First-principles data

* LiPdAg₆ (Fm3̄m, cubic): r2SCAN magnetic moment per atom 0.00 μB/atom
* CdGaAsS (Pmn2₁, orthorhombic): r2SCAN magnetic moment per atom 0.00 μB/atom
* YSc₄N₄ (I4/m, tetragonal): PBEsol magnetic moment per atom 0.00 μB/atom
* NaLiZnTe₂ (P3m1, trigonal): r2SCAN magnetic moment per atom 0.00 μB/atom